Computed values

When EuInGeH (P3m1) is calculated with r²SCAN, the volume is 21 Å³ per atom.